Simulation summary

Within r²SCAN ΔSCF on r²SCAN+rVV10 geometries, a C atom (bonded to 3 H and C) of intact adsorbed EtSH on bare (1̄11) surface of monoclinic HfO₂ (adsorbed at a surface density of 0.76 × 10¹⁴ per cm²) (remark: not checked against measurements; at best metastable, as a reacted form is lower) is found to have a C 1s core-level shift (CLS) with respect to carbon bonded to 3 H and one C in the free ethanethiol molecule of -0.68 eV, an initial-state part of the C 1s shift (relative to C bonded to 3 H and C in gaseous EtSH) of 0.44 eV and a final-state (screening) part of the C 1s shift (relative to C bonded to 3 H and C in gaseous EtSH) of -1.12 eV.